Calculated properties

Formula; Space group; System; Method; Result
ordered Mg0.75Zn0.25O; Pm-3m; +1% axial strain in the [110] direction; PET-OMat-S (machine-learned potential); atomic volume 9.8 Å3/atom
Pb4SeS3; Pm-3m; +2.4% biaxial strain in the (001) plane, other dimensions held; PBE; "average nearest-neighbor distance 3.032 angstrom; shortest Se–neighbor distance in the first coordination shell 3.032 angstrom; longest Se bond length in the first coordination shell 3.105 angstrom"
CN3Nb2Ta2; P3m1; -; PBEsol; density of states N(E) averaged over approximately EF ± 0.2 eV 0.261 states/eV per atom
Sn2GeSeTe2; P3m1; -; PBE; E_form -0.29 eV atom⁻¹